Calculated properties

Compound  Symmetry  Case  lab value  Functional  Remark  Specific surface energy [J/m^2]
Gd3MgO(111) surface  Pm-3m  -  -  r2SCAN  -  0.9
CaErIr2(201) surface  P4/mmm  -  -  r2SCAN  -  1.6
Ca3MgHf3ZrO12(010) surface  P1  -  -  r2SCAN  -  1.4
T2-Ta5SiB2(001) surface  -  -  -  r2SCAN  -  3.0
Zr3P  P42/n  (130) surface  -  r2SCAN  -  1.9
NbW9(12-2) surface  P-1  -  -  r2SCAN  -  3.4
CoRu7  P-6m2  (10-11) surface  -  r2SCAN  -  3.1
HfNi4Be2Si2  P4/mmm  (103) surface, no spin  -  r2SCAN  -  2.2
Hf6PtAlSb(10-11) surface  P-6  -  -  r2SCAN  -  2.0
Ti6IrGa(312) surface  Pm-3  -  -  PBEsol  -  2.2
Ta2N3F(011) surface  P-1  -  -  r2SCAN  -  1.2
gallium arsenide(331) surface  -  -  GaAs (zinc-blende, F-43m): surface energy = 0.86 J/m² ((110) face)  r2SCAN  may be polar  1.0
Lu2Hf2Ti2Ga3N3  Cmc21  (001) surface  -  r2SCAN  -  2.0
CuInTiTe3(001) surface  P21/m  -  -  r2SCAN  -  0.2
HfRe3CoIr3(0001) surface  P-6m2  -  -  r2SCAN  -  2.1
Zr2Te  P-62m  (20-21) surface  -  r2SCAN  -  0.9
CoNi(111) surface  Pmma  -  -  r2SCAN  -  2.5
NbV2W7(013) surface  P2/m  -  -  r2SCAN  -  3.4
Li3Zn2Be8B3O16(110) surface  P-4  -  -  r2SCAN  -  1.1
V5B6(113) surface  Amm2  -  -  r2SCAN  -  3.2
LaErIr2(211) surface  P4/mmm  -  -  PBEsol  -  1.4
BeGa2SnP4(102) surface  I-42m  -  -  r2SCAN  -  1.0
Pd4InSn  Pmc21  (130) surface  -  r2SCAN  -  1.2
ZrOsB(213) surface  I41md  -  -  r2SCAN  perhaps lowered by a distortion  1.7
SrLaScSiO6  F-43m  (100) surface  -  r2SCAN  may be polar  1.5
Hf2SiB(112) surface  I41md  -  -  r2SCAN  -  2.1
Cd3GeO5  P4/nmm  (201) surface  -  r2SCAN  -  0.9
ScRh4Si2(102) surface  Pnma  -  -  r2SCAN  -  2.1
TaCoSi(101) surface  Pnma  no spin  -  PBEsol  -  3.2
Ta5Ga2N(107) surface  I4/mmm  -  -  r2SCAN  -  1.9
delta-tantalum nitride(311) surface  -  -  -  r2SCAN  perhaps lowered by a distortion  1.2
ZrNi2RuBe2  Cmmm  (111) surface, no spin  -  r2SCAN  -  2.6